Computed values

When SnGeS2 (R3m) (temperature: 900, bands: hse06, carriers: holes, doping: 19) is calculated with phonons at Γ and the response to a field (r2SCAN), the static dielectric constant used in AMSET is 10.5 and the effective polar phonon frequency in energy units is 35 meV.